Simulation summary

At the RPBE ΔSCF on r²SCAN+rVV10 geometries level, a surface Ir atom (bonded to 9 Ir, and to C of the adsorbate; 0.1 Å above the adsorbate-free surface's top heavy atom) beside the adsorbed product of the step Ru(EtCp)2 → Ru(EtCp)* + EtCp* on clean Ir(111) (coverage 0.98 per nm²) (remark: its lab check passed, but had no case like this; the product may have lower forms) shows an Ir 4f7/2 binding energy (referenced to the Fermi level, calibrated to one measured line) of 60.50 eV and an Ir 4f7/2 core-level shift with respect to the substrate line of -0.31 eV.